Relaxed structures from a DFT study of interstitial O near the interface of amorphous SiO2 on monolayer MoS2

They can include metastable forms and reference structures, such as a clean host or a free molecule. Learned potentials proposed many of the starting structures, and made any amorphous part.

A periodic cell (H8Mo16O87S32Si41, charge -2), relaxed in r2SCAN+rVV10:
184
Lattice="12.6898 0 0 0 10.9897 0 0 0 22.2049" pbc="T T T"
S 2.631 2.638 1.462
S 5.823 2.641 1.476
S 8.988 2.636 1.489
S 12.151 2.637 1.481
S 1.045 5.397 1.467
S 4.23 5.39 1.472
S 7.399 5.384 1.494
S 10.566 5.395 1.495
S 2.63 8.13 1.505
S 5.819 8.134 1.489
S 8.987 8.136 1.505
S 12.141 8.119 1.512
S 1.042 10.876 1.491
S 4.222 10.875 1.475
S 7.4 10.878 1.491
S 10.568 10.871 1.493
Mo 1.053 1.723 3.03
Mo 4.225 1.729 3.016
Mo 7.401 1.722 3.042
Mo 10.571 1.719 3.046
Mo 2.63 4.474 3.011
Mo 5.815 4.47 3.037
Mo 8.984 4.466 3.047
Mo 12.168 4.476 3.036
Mo 4.228 7.216 3.038
Mo 7.401 7.212 3.049
Mo 2.635 9.972 3.045
Mo 5.808 9.97 3.042
Mo 1.042 7.2 3.061
Mo 10.569 7.217 3.07
Mo 8.98 9.961 3.054
Mo 12.153 9.953 3.051
S 2.639 2.646 4.58
S 5.805 2.638 4.589
S 8.988 2.635 4.608
S 12.166 2.645 4.582
S 1.054 5.371 4.614
S 4.214 5.38 4.586
S 7.397 5.379 4.61
S 10.582 5.378 4.604
S 2.639 8.132 4.604
S 5.81 8.132 4.597
S 8.976 8.129 4.619
S 12.159 8.119 4.635
S 1.05 10.887 4.604
S 4.218 10.908 4.579
S 7.391 10.885 4.607
S 10.567 10.87 4.601
O 0.082 6.118 6.876
H 4.652 8.715 7.057
O 10.978 1.428 7.154
O 4.596 9.65 7.273
O 11.099 4.027 7.425
H 10.859 0.56 7.553
O 10.235 6.467 7.726
H 9.919 7.985 7.71
O 0.618 2.641 7.838
Si 11.601 5.598 7.773
O 9.544 8.931 7.779
Si 11.655 2.652 7.978
H 9.375 5.869 8.113
O 7.143 10.001 8.077
Si 5.585 10.197 8.435
O 5.231 0.772 8.637
O 8.394 5.193 8.646
Si 8.299 9.07 8.773
O 3.068 2.237 8.889
Si 1.5 2.429 9.179
O 7.615 7.691 9.221
O 12.021 5.391 9.397
Si 4.507 1.881 9.545
O 11.385 2.389 9.595
O 5.439 3.188 9.649
Si 7.559 6.108 9.588
O 5.955 5.747 9.663
O 5.298 9.395 9.804
O 0.91 1.04 9.855
O 8.73 9.844 10.145
O 1.217 3.652 10.215
O 11.15 10.896 10.416
Si 12.094 1.224 10.464
Si 5.26 4.567 10.476
Si 0.459 5.074 10.458
O 1.55 6.286 10.458
O 3.688 4.884 10.599
O 3.824 7.492 10.879
Si 9.653 10.77 11.037
O 9.012 1.282 11.146
O 4.327 1.4 11.082
Si 4.507 8.908 11.094
O 7.905 5.955 11.197
Si 2.962 6.183 11.199
O 3.348 9.99 11.465
O 10.361 6.16 11.82
O 12.371 1.582 12.035
O 5.735 4.445 12.043
O 12.647 5.093 12.039
Si 3.658 0.429 12.169
O 9.123 3.73 12.189
Si 8.991 5.369 12.177
O 5.565 8.837 12.329
Si 8.558 2.229 12.377
O 6.931 2.226 12.48
O 0.612 10.14 12.546
O 9.721 10.184 12.568
O 2.306 1.131 12.705
Si 11.701 6.218 12.71
O 12.387 7.69 12.733
O 2.799 5.997 12.812
Si 0.751 0.734 12.9
Si 5.997 3.345 13.177
O 4.719 0.098 13.364
Si 0.518 8.839 13.495
Si 5.796 9.884 13.539
O 7.292 10.456 13.57
O 9.055 1.437 13.736
O 8.673 5.769 13.726
O 4.603 2.794 13.823
Si 8.854 10.804 13.799
O 2.01 8.286 13.856
Si 2.594 6.807 14.181
O 11.243 5.978 14.26
O 0.381 0.954 14.457
O 6.823 3.907 14.472
Si 9.745 6.098 14.88
O 4.045 6.898 14.925
O 5.557 9.107 14.93
O 12.541 9.377 14.897
O 1.515 6.082 15.175
O 9.339 10.18 15.199
Si 3.98 2.855 15.317
O 2.744 3.872 15.347
O 9.295 7.549 15.447
Si 0.156 10.816 15.591
O 3.462 1.407 15.81
Si 4.794 8.01 15.822
Si 6.678 3.672 16.062
O 9.726 5.021 16.093
Si 1.77 4.842 16.182
Si 9.223 8.95 16.238
O 5.108 3.405 16.357
O 11.666 0.366 16.518
O 1.507 10.722 16.481
O 7.516 2.367 16.574
O 0.462 3.987 16.666
O 3.651 8.769 16.685
O 7.258 4.928 16.919
O 5.89 7.421 16.882
Si 2.571 0.822 17.024
O 7.838 9.144 17.087
O 10.502 8.956 17.221
Si 8.817 4.977 17.424
O 2.466 5.386 17.555
O 9.545 1.123 17.777
O 1.801 2.017 17.789
Si 11.119 0.865 17.944
Si 6.65 8.418 17.943
Si 8.362 2.186 17.957
Si 0.567 3.048 18.01
O 3.53 0.055 18.072
Si 3.828 9.454 18.141
O 9.054 3.629 18.284
O 9.214 6.257 18.302
O 11.913 2.223 18.352
O 5.41 9.309 18.55
O 12.653 8.462 18.692
Si 11.147 9.076 18.696
O 11.298 10.666 19.039
Si 2.085 5.223 19.136
O 2.717 8.765 19.093
O 7.439 1.638 19.164
O 0.959 4.038 19.233
O 7.398 7.795 19.237
H 6.547 1.971 19.279
Si 8.885 7.216 19.569
Si 1.283 8.183 19.612
O 1.443 6.577 19.727
O 10.098 8.31 19.682
O 3.447 4.833 19.913
H 3.505 4.968 20.863
O 8.745 6.393 20.94
O 0.924 8.87 21.023
H 9.513 6.222 21.496
H 1.569 8.816 21.74

A periodic cell (H8Mo16O87S32Si41, charge -1, net moment 1 μB), relaxed in HSE06+D3(BJ):
184
Lattice="12.6898 0 0 0 10.9897 0 0 0 22.2049" pbc="T T T"
S 0.54 0.219 1.535
S 3.711 0.227 1.536
S 6.878 0.204 1.529
S 10.049 0.193 1.521
S 8.451 2.945 1.524
S 2.12 2.962 1.533
S 5.288 2.967 1.539
S 11.634 2.972 1.543
S 0.589 5.739 1.504
S 3.726 5.714 1.529
S 6.868 5.7 1.518
S 8.476 8.447 1.526
S 5.304 8.458 1.531
S 11.627 8.454 1.524
S 10.068 5.679 1.566
S 2.159 8.479 1.56
Mo 0.539 2.049 3.067
Mo 6.873 2.034 3.067
Mo 10.017 2.018 3.056
Mo 3.705 2.054 3.073
Mo 2.147 4.803 3.071
Mo 5.299 4.804 3.075
Mo 8.414 4.763 3.065
Mo 11.733 4.839 3.08
Mo 3.723 7.538 3.071
Mo 6.895 7.524 3.055
Mo 10.056 7.538 3.069
Mo 0.549 7.566 3.056
Mo 2.134 10.306 3.079
Mo 5.295 10.294 3.069
Mo 8.463 10.269 3.065
Mo 11.642 10.279 3.062
S 0.533 0.222 4.606
S 3.715 0.23 4.611
S 6.88 0.205 4.605
S 10.046 0.193 4.585
S 8.457 2.942 4.601
S 2.12 2.964 4.612
S 5.294 2.962 4.609
S 11.626 2.964 4.581
S 3.721 5.714 4.617
S 6.879 5.71 4.617
S 10.045 5.682 4.587
S 0.564 5.753 4.567
S 5.317 8.446 4.577
S 8.467 8.438 4.598
S 2.135 8.469 4.608
S 11.642 8.456 4.603
O 0.589 5.843 6.049
H 10.896 1.122 6.457
H 4.829 8.916 6.686
H 11.933 6.46 7.093
O 11.116 1.213 7.385
O 4.575 9.553 7.362
H 10.216 8.086 7.623
O 9.618 8.851 7.592
O 10.991 3.893 7.726
O 11.188 6.554 7.72
O 0.671 2.655 7.92
O 7.19 9.747 7.947
Si 11.729 2.508 8.09
Si 5.672 10.039 8.428
Si 10.919 5.239 8.624
O 5.366 0.609 8.719
Si 8.433 8.977 8.659
O 3.16 2.084 8.854
Si 1.604 2.276 9.197
O 9.431 5.352 9.246
O 7.974 7.532 9.227
Si 4.612 1.774 9.515
O 5.56 3.067 9.472
O 6.72 5.3 9.526
O 11.496 2.222 9.689
O 1.006 0.863 9.786
O 12.062 5.1 9.764
Si 8.105 6.066 9.837
O 5.536 9.244 9.825
O 8.842 9.825 9.969
O 1.388 3.421 10.344
Si 5.616 4.434 10.314
O 4.148 5.084 10.286
O 1.73 6.002 10.446
O 11.278 10.7 10.449
Si 12.225 1.014 10.475
Si 0.652 4.821 10.687
O 3.759 7.581 10.762
Si 9.747 10.648 10.974
O 9.155 1.174 11.103
O 4.442 1.481 11.099
Si 3.207 6.122 11.066
Si 4.594 8.893 11.058
O 3.521 10.07 11.324
O 8.191 5.983 11.456
O 5.93 4.28 11.905
O 12.524 1.397 12.023
O 10.636 5.908 12.017
Si 3.805 0.442 12.146
O 9.24 3.582 12.203
O 0.262 4.931 12.277
O 7.07 2.078 12.449
Si 8.69 2.068 12.366
Si 9.235 5.201 12.391
O 5.558 8.72 12.354
O 0.834 9.997 12.545
O 9.706 9.986 12.464
O 2.436 1.07 12.71
O 3.172 5.859 12.675
O 12.594 7.543 12.768
Si 0.911 0.591 12.909
Si 11.968 6.061 12.906
Si 6.151 3.232 13.103
O 4.841 0.037 13.326
Si 0.771 8.69 13.484
Si 5.842 9.774 13.551
O 7.357 10.284 13.583
O 9.175 1.238 13.691
O 2.273 8.114 13.723
Si 8.927 10.613 13.746
O 4.762 2.717 13.763
O 8.98 5.497 13.948
Si 2.844 6.633 14.052
O 0.499 0.8 14.446
O 6.975 3.846 14.364
O 11.513 5.912 14.457
O 4.221 6.739 14.907
O 5.552 9.038 14.945
O 0.146 9.199 14.904
O 1.696 5.904 14.956
Si 10.017 5.959 15.089
O 9.479 9.982 15.11
Si 4.187 2.781 15.28
O 2.926 3.752 15.296
O 9.439 7.393 15.546
Si 0.384 10.652 15.586
O 3.723 1.334 15.809
Si 4.885 7.877 15.834
Si 6.885 3.614 15.965
Si 1.909 4.73 16.054
Si 9.323 8.841 16.237
O 5.318 3.379 16.276
O 10.052 4.93 16.33
O 7.704 2.281 16.418
O 1.775 10.626 16.393
O 11.905 0.13 16.549
O 0.62 3.849 16.529
O 3.733 8.563 16.735
O 7.508 4.841 16.823
O 6.024 7.315 16.854
Si 2.787 0.743 16.982
O 7.909 9.087 17.013
O 10.556 8.892 17.255
O 2.536 5.362 17.413
Si 8.982 4.824 17.539
O 9.727 1.038 17.564
O 1.964 1.917 17.713
Si 8.481 2.011 17.825
Si 11.27 0.75 17.884
Si 0.721 2.943 17.898
Si 6.765 8.331 17.902
O 3.714 10.941 18.034
Si 3.928 9.34 18.143
O 12.073 2.113 18.244
O 9.092 3.428 18.338
O 9.308 6.038 18.519
O 5.522 9.204 18.522
O 0.056 8.44 18.634
H 6.757 0.863 18.723
Si 11.229 9.014 18.714
O 7.493 1.428 18.956
Si 2.181 5.179 18.995
O 1.088 3.966 19.096
O 2.794 8.743 19.125
O 11.339 10.609 19.052
O 7.543 7.753 19.183
O 1.521 6.512 19.601
Si 8.977 7.147 19.649
Si 1.35 8.118 19.572
O 3.562 4.821 19.746
O 10.221 8.208 19.702
H 3.615 4.898 20.699
O 0.92 8.729 20.99
O 8.711 6.505 21.086
H 9.421 6.247 21.684
H 1.512 8.673 21.75

A periodic cell (H8Mo16O87S32Si41, charge -2), relaxed in HSE06+D3(BJ):
184
Lattice="12.6898 0 0 0 10.9897 0 0 0 22.2049" pbc="T T T"
S 0.534 5.797 1.401
S 6.811 0.241 1.499
S 9.986 0.227 1.488
S 0.467 0.278 1.507
S 3.637 0.281 1.507
S 2.041 3.03 1.513
S 5.216 3.016 1.505
S 8.375 2.983 1.492
S 11.555 3.055 1.538
S 6.801 5.75 1.482
S 3.64 5.754 1.512
S 5.235 8.5 1.503
S 8.418 8.479 1.5
S 11.571 8.483 1.51
S 10.03 5.698 1.564
S 2.074 8.517 1.551
Mo 9.925 2.047 3.026
Mo 0.462 2.104 3.041
Mo 3.641 2.108 3.044
Mo 6.799 2.075 3.032
Mo 5.241 4.848 3.044
Mo 8.33 4.794 3.034
Mo 0.48 7.545 3.043
Mo 3.657 7.585 3.045
Mo 6.829 7.567 3.029
Mo 9.992 7.57 3.048
Mo 5.225 10.339 3.035
Mo 8.401 10.306 3.035
Mo 11.581 10.33 3.036
Mo 2.017 4.883 3.052
Mo 11.762 4.944 3.076
Mo 2.06 10.368 3.052
S 11.536 3.026 4.547
S 5.247 8.496 4.548
S 6.812 0.245 4.571
S 9.981 0.232 4.562
S 0.462 0.278 4.579
S 3.647 0.282 4.581
S 2.046 3.016 4.586
S 5.225 3.009 4.577
S 8.379 2.979 4.567
S 9.984 5.701 4.555
S 0.506 5.811 4.638
S 3.649 5.758 4.582
S 6.813 5.754 4.595
S 2.064 8.516 4.575
S 8.406 8.476 4.572
S 11.577 8.499 4.58
O 0.544 5.933 6.132
H 10.927 1.109 6.428
H 4.834 8.992 6.6
H 11.948 6.451 7.072
O 11.122 1.207 7.364
O 4.586 9.394 7.443
H 10.233 8.046 7.61
O 9.645 8.823 7.616
O 11.005 3.886 7.732
O 11.203 6.553 7.72
O 0.685 2.644 7.909
O 7.211 9.729 7.963
Si 11.741 2.497 8.065
Si 5.687 9.996 8.432
Si 10.939 5.24 8.613
O 5.365 0.576 8.677
Si 8.451 8.95 8.663
O 3.179 2.078 8.847
Si 1.62 2.267 9.178
O 7.973 7.511 9.241
O 9.454 5.338 9.258
Si 4.628 1.734 9.494
O 5.593 3.017 9.493
O 6.739 5.263 9.537
O 11.514 2.201 9.671
O 1.03 0.851 9.776
O 12.083 5.1 9.762
Si 8.121 6.042 9.837
O 5.576 9.278 9.877
O 8.862 9.793 9.982
O 1.406 3.41 10.33
Si 5.641 4.389 10.322
O 4.163 5.019 10.307
O 11.302 10.68 10.446
Si 12.245 0.999 10.454
O 1.763 5.989 10.454
Si 0.675 4.812 10.671
O 3.838 7.525 10.756
Si 9.772 10.622 10.973
O 9.181 1.15 11.109
O 4.448 1.41 11.075
Si 3.242 6.086 11.071
Si 4.629 8.858 11.08
O 3.52 9.999 11.367
O 8.206 5.96 11.46
O 5.964 4.249 11.916
O 12.546 1.378 12.008
O 10.655 5.884 12.016
Si 3.817 0.395 12.143
O 9.258 3.558 12.213
O 0.287 4.912 12.268
Si 8.715 2.041 12.371
Si 9.253 5.181 12.39
O 5.581 8.682 12.386
O 7.095 2.045 12.458
O 0.844 9.972 12.54
O 9.737 9.967 12.469
O 2.455 1.036 12.713
O 3.195 5.838 12.685
O 12.609 7.521 12.767
Si 0.923 0.568 12.897
Si 11.99 6.035 12.898
Si 6.184 3.203 13.114
O 4.868 0.018 13.321
Si 0.787 8.667 13.481
Si 5.866 9.755 13.565
O 7.384 10.26 13.589
O 9.201 1.214 13.698
O 2.288 8.09 13.724
O 4.794 2.697 13.777
Si 8.954 10.588 13.751
O 9.002 5.484 13.947
Si 2.873 6.615 14.061
O 0.5 0.779 14.432
O 7.016 3.81 14.375
O 11.54 5.883 14.451
O 4.256 6.732 14.904
O 0.166 9.179 14.901
O 1.739 5.887 14.984
O 5.569 9.04 14.968
Si 10.046 5.938 15.086
O 9.505 9.957 15.114
Si 4.222 2.763 15.295
O 2.953 3.723 15.309
O 9.48 7.372 15.55
Si 0.414 10.633 15.578
O 3.779 1.313 15.829
Si 4.911 7.864 15.848
Si 6.917 3.603 15.978
Si 1.952 4.71 16.081
Si 9.345 8.82 16.247
O 5.346 3.382 16.286
O 10.079 4.9 16.319
O 1.822 10.609 16.352
O 7.72 2.275 16.463
O 11.957 0.108 16.564
O 0.656 3.837 16.552
O 3.748 8.532 16.748
O 7.538 4.839 16.822
O 6.053 7.298 16.857
Si 2.825 0.711 16.982
O 7.928 9.059 17.01
O 10.574 8.885 17.266
O 2.592 5.322 17.442
O 9.78 1.039 17.542
Si 9.014 4.822 17.537
O 1.995 1.885 17.706
Si 8.535 1.994 17.846
Si 11.312 0.731 17.893
Si 0.762 2.919 17.914
Si 6.788 8.314 17.918
O 3.723 10.901 18.046
Si 3.945 9.301 18.164
O 12.112 2.094 18.256
O 9.108 3.433 18.35
O 9.35 6.048 18.491
O 5.529 9.149 18.545
O 0.076 8.423 18.618
Si 11.252 8.997 18.726
O 7.641 1.247 18.956
Si 2.214 5.158 19.027
O 1.141 3.928 19.115
O 2.804 8.706 19.135
O 11.362 10.594 19.06
O 7.577 7.729 19.185
H 6.898 1.675 19.378
O 1.516 6.487 19.591
Si 1.355 8.094 19.583
Si 9.011 7.124 19.66
O 10.247 8.192 19.715
O 3.584 4.83 19.808
H 3.618 4.947 20.76
O 0.901 8.716 20.979
O 8.744 6.424 21.058
H 9.398 6.245 21.75
H 1.433 8.638 21.786

A periodic cell (H8Mo16O86S32Si41), relaxed in r2SCAN+rVV10:
183
Lattice="12.6898 0 0 0 10.9897 0 0 0 22.2049" pbc="T T T"
S 2.369 2.75 1.518
S 5.541 2.744 1.518
S 8.708 2.741 1.51
S 11.888 2.747 1.511
S 0.785 5.5 1.52
S 3.953 5.489 1.524
S 7.118 5.484 1.516
S 10.299 5.495 1.523
S 5.539 8.239 1.521
S 8.71 8.249 1.519
S 11.879 8.236 1.525
S 0.785 10.987 1.521
S 3.952 10.987 1.522
S 7.12 10.983 1.519
S 10.295 10.98 1.514
S 2.378 8.24 1.555
Mo 0.785 1.83 3.071
Mo 3.955 1.831 3.074
Mo 7.127 1.826 3.073
Mo 10.297 1.831 3.062
Mo 2.366 4.577 3.081
Mo 5.542 4.572 3.079
Mo 8.707 4.571 3.07
Mo 11.887 4.581 3.07
Mo 0.776 7.324 3.086
Mo 3.962 7.318 3.086
Mo 7.13 7.317 3.067
Mo 10.292 7.329 3.079
Mo 2.369 10.081 3.09
Mo 5.538 10.073 3.081
Mo 8.703 10.068 3.078
Mo 11.888 10.07 3.073
S 0.777 0.005 4.639
S 3.955 0.011 4.637
S 7.122 0 4.638
S 2.368 2.743 4.634
S 5.542 2.74 4.635
S 8.715 2.742 4.629
S 11.888 2.752 4.612
S 0.775 5.491 4.64
S 3.955 5.485 4.639
S 7.13 5.488 4.632
S 10.292 5.49 4.624
S 2.37 8.241 4.643
S 5.553 8.232 4.627
S 8.701 8.234 4.63
S 11.878 8.243 4.64
S 10.295 10.982 4.612
H 11.015 1.09 6.49
H 4.709 8.611 7.051
O 11.002 1.309 7.424
O 4.528 9.485 7.408
H 11.951 6.859 7.494
H 10.13 8.217 7.638
O 9.564 9.008 7.606
O 10.942 4.003 7.702
O 11.05 6.682 7.785
O 0.593 2.754 7.917
O 7.13 9.85 7.963
Si 11.651 2.606 8.107
Si 5.605 10.096 8.452
O 5.222 0.666 8.61
Si 10.822 5.313 8.655
Si 8.366 9.07 8.677
O 3.076 2.181 8.831
Si 1.527 2.368 9.203
O 9.32 5.381 9.23
O 7.908 7.588 9.152
O 5.502 3.11 9.442
Si 4.53 1.83 9.476
O 6.604 5.387 9.495
O 11.408 2.343 9.706
O 0.914 0.959 9.784
O 12 5.202 9.754
Si 7.999 6.135 9.813
O 5.529 9.384 9.899
O 8.765 9.85 10.029
O 1.315 3.514 10.348
Si 5.525 4.483 10.287
O 4.033 5.091 10.26
O 1.655 6.103 10.44
O 11.199 10.791 10.427
Si 12.133 1.114 10.485
Si 0.584 4.915 10.702
O 3.763 7.617 10.659
Si 3.151 6.191 11.038
Si 9.681 10.715 11
O 9.077 1.239 11.103
O 4.375 1.496 11.051
Si 4.533 8.944 11.074
O 3.422 10.092 11.331
O 8.095 6.077 11.429
O 5.858 4.347 11.875
O 12.433 1.498 12.033
O 10.547 5.968 11.999
Si 3.723 0.485 12.126
O 9.118 3.659 12.178
O 0.185 5.015 12.285
O 6.961 2.12 12.413
Si 8.585 2.136 12.359
Si 9.13 5.28 12.373
O 5.444 8.734 12.403
O 0.722 10.087 12.522
O 9.681 10.077 12.501
O 2.358 1.146 12.667
O 3.128 5.973 12.653
O 12.503 7.624 12.753
Si 0.831 0.678 12.904
Si 11.873 6.142 12.907
Si 6.051 3.284 13.072
O 4.765 0.096 13.309
Si 0.677 8.779 13.467
O 7.287 10.33 13.541
Si 5.765 9.829 13.563
O 9.066 1.324 13.699
O 4.644 2.779 13.707
O 2.196 8.226 13.689
Si 8.847 10.691 13.762
O 8.865 5.586 13.927
Si 2.77 6.744 14.032
O 6.879 3.888 14.337
O 0.458 0.882 14.453
O 11.406 5.996 14.455
O 1.594 6.011 14.902
O 4.132 6.843 14.918
O 0.05 9.281 14.893
O 5.497 9.134 14.985
Si 9.902 6.034 15.078
O 9.372 10.073 15.144
Si 4.053 2.848 15.223
O 2.801 3.835 15.224
O 9.324 7.467 15.549
Si 0.281 10.732 15.59
O 3.568 1.397 15.74
Si 6.758 3.673 15.942
Si 4.803 7.969 15.862
Si 1.798 4.824 15.995
O 5.183 3.438 16.231
O 9.927 4.982 16.304
Si 9.241 8.912 16.258
O 7.575 2.345 16.422
O 11.769 0.23 16.508
O 0.501 3.955 16.482
O 1.643 10.691 16.454
O 7.372 4.916 16.792
O 3.644 8.668 16.753
O 5.93 7.404 16.899
Si 2.673 0.837 16.964
O 7.85 9.155 17.081
O 10.511 8.948 17.239
O 2.444 5.454 17.351
Si 8.847 4.905 17.51
O 9.606 1.124 17.581
O 1.865 2.036 17.679
Si 8.353 2.095 17.836
Si 11.16 0.846 17.862
Si 0.608 3.052 17.854
Si 6.675 8.419 17.95
O 3.639 0.081 18.015
Si 3.851 9.469 18.149
O 11.964 2.215 18.213
O 8.952 3.525 18.343
O 9.18 6.156 18.453
O 5.441 9.326 18.545
H 6.625 0.951 18.726
O 12.669 8.528 18.687
Si 11.149 9.103 18.711
Si 2.108 5.261 18.936
O 7.367 1.51 18.971
O 11.255 10.704 19.033
O 0.976 4.084 19.051
O 2.721 8.889 19.153
O 7.423 7.833 19.257
O 1.504 6.606 19.583
Si 8.886 7.227 19.628
Si 1.299 8.21 19.587
O 3.497 4.85 19.653
O 10.122 8.301 19.695
H 3.567 4.904 20.608
O 0.898 8.766 21.05
O 8.71 6.519 21.066
H 9.495 6.194 21.519
H 1.581 8.755 21.73
